Computed values

Calculations on ScTi (P-6m2) (SL with (m, n) = (1, 1)) with SevenNet-l3i5 (machine-learned potential) yield an isotropic shear modulus μ (Hill approximation) of 27.59 GPa, a VRH Young's modulus of 75.25 GPa, a highest zone-center phonon frequency of the computed cell of 135.4 cm⁻¹, a ν_H of 0.364, a longitudinal wave velocity of the polycrystalline aggregate of 5.857 km s⁻¹ and a shear sound speed (polycrystalline) of 2.711 km s⁻¹.
Calculations on Cs2TiSe3 (Cmcm) with GGA-PBEsol yield an isotropic shear modulus μ (Hill approximation) of 10.24 GPa, a VRH Young's modulus of 26.69 GPa, a ν_H of 0.303, a longitudinal wave velocity of the polycrystalline aggregate of 2.831 km s⁻¹ and a shear sound speed (polycrystalline) of 1.504 km s⁻¹.
Calculations on FeIr2Mg3 (P4/mmm) with MACE-MPA-0 (machine-learned potential) (remark: not the ground state) yield an isotropic shear modulus μ (Hill approximation) of 36.48 GPa, a VRH Young's modulus of 98.81 GPa, an elastic constant C11 of 118.4 GPa, an elastic constant C12 of 112.9 GPa, an elastic constant C13 of 91.72 GPa and an elastic constant C33 of 201.4 GPa.
With PET-OMat-S (machine-learned potential), we obtain for BaCuSn3 (I4mm) an isotropic shear modulus μ (Hill approximation) of 16.51 GPa, a VRH Young's modulus of 44.33 GPa, an elastic constant C11 of 61.27 GPa, an elastic constant C12 of 46.11 GPa, an elastic constant C13 of 34.69 GPa and an elastic constant C33 of 67.95 GPa.
With PET-OMat-S (machine-learned potential), we obtain for MoNi2Al (P4/mmm) an isotropic shear modulus μ (Hill approximation) of 76.99 GPa, a VRH Young's modulus of 203.3 GPa, an elastic constant C11 of 285.4 GPa, an elastic constant C12 of 113.8 GPa, an elastic constant C13 of 169.9 GPa and an elastic constant C33 of 218.3 GPa.
Calculations on GaAl2BAs4 (P3m1) with PET-MAD-S 1.6 (machine-learned potential) yield an isotropic shear modulus μ (Hill approximation) of 48.82 GPa, a VRH Young's modulus of 121.1 GPa, an elastic constant C11 of 141.5 GPa, an elastic constant C12 of 48.27 GPa, an elastic constant C13 of 32.80 GPa and an elastic constant C33 of 192.4 GPa.
With PET-OMat-S (machine-learned potential), we obtain for La2ScAg3 (P4/mmm) an isotropic shear modulus μ (Hill approximation) of 14.56 GPa, a VRH Young's modulus of 40.16 GPa, an elastic constant C11 of 59.99 GPa, an elastic constant C12 of 49.99 GPa, an elastic constant C13 of 50.78 GPa and an elastic constant C33 of 80.57 GPa.
Calculations on TiMoVCrC2 (P4mm) with MACE-MPA-0 (machine-learned potential) yield an isotropic shear modulus μ (Hill approximation) of 146.6 GPa, a VRH Young's modulus of 370.5 GPa, an elastic constant C11 of 480.3 GPa, an elastic constant C12 of 234.9 GPa, an elastic constant C13 of 131.3 GPa and an elastic constant C33 of 423.9 GPa.
With Stillinger-Weber (force field), we obtain for Zn4SSeTe2 (P3m1) an isotropic shear modulus μ (Hill approximation) of 34.09 GPa, a VRH Young's modulus of 90.30 GPa, an elastic constant C11 of 153.0 GPa, an elastic constant C12 of 75.23 GPa, an elastic constant C13 of 53.04 GPa and an elastic constant C33 of 116.9 GPa.
Calculations on Li3PSe4 (Pmn21) with PET-MAD-S 1.6 (machine-learned potential) yield an isotropic shear modulus μ (Hill approximation) of 11.17 GPa, a VRH Young's modulus of 29.62 GPa, a ν_H of 0.326, a longitudinal wave velocity of the polycrystalline aggregate of 3.617 km s⁻¹, a shear sound speed (polycrystalline) of 1.838 km s⁻¹ and a θ_D from the mean sound velocity of 215.4 K.
With GGA-PBEsol, we obtain for K4SiCN4 (C2/m) an isotropic shear modulus μ (Hill approximation) of 11.66 GPa, a VRH Young's modulus of 30.80 GPa, a highest zone-center phonon frequency of the computed cell of 1942 cm⁻¹, a ν_H of 0.320, a longitudinal wave velocity of the polycrystalline aggregate of 4.540 km s⁻¹ and a shear sound speed (polycrystalline) of 2.334 km s⁻¹.
With vdW-DF2, we obtain for YTeBr (P4/nmm) an isotropic shear modulus μ (Hill approximation) of 18.51 GPa, a VRH Young's modulus of 49.43 GPa, an elastic constant C11 of 67.19 GPa, an elastic constant C12 of 44.56 GPa and an elastic constant C13 of 31.35 GPa.
With SevenNet-l3i5 (machine-learned potential), we obtain for TlPF4 (C2) an isotropic shear modulus μ (Hill approximation) of 4.47 GPa, a VRH Young's modulus of 11.30 GPa, a ν_H of 0.263, a longitudinal wave velocity of the polycrystalline aggregate of 1.839 km s⁻¹, a shear sound speed (polycrystalline) of 1.043 km s⁻¹ and a θ_D from the mean sound velocity of 125.2 K.
With GGA-PBEsol, we obtain for Cs3YNb2O8 (P-3m1) an isotropic shear modulus μ (Hill approximation) of 21.15 GPa, a VRH Young's modulus of 54.63 GPa, an elastic constant C11 of 104.4 GPa, an elastic constant C12 of 34.58 GPa, an elastic constant C13 of 19.41 GPa and an elastic constant C33 of 58.27 GPa.
With PET-OMAD-S (machine-learned potential), we obtain for Cd4HgSeTe4 (I-4m2) an isotropic shear modulus μ (Hill approximation) of 12.95 GPa, a VRH Young's modulus of 35.22 GPa, an elastic constant C11 of 63.16 GPa, an elastic constant C12 of 25.10 GPa, an elastic constant C13 of 36.77 GPa and an elastic constant C33 of 51.75 GPa.
With GGA-PBEsol, we obtain for copper aluminium ditelluride (CuAlTe2) (I-42d) an isotropic shear modulus μ (Hill approximation) of 25.37 GPa, a VRH Young's modulus of 66.38 GPa, an elastic constant C11 of 79.87 GPa, an elastic constant C12 of 46.36 GPa, an elastic constant C13 of 47.09 GPa and an elastic constant C33 of 79.12 GPa.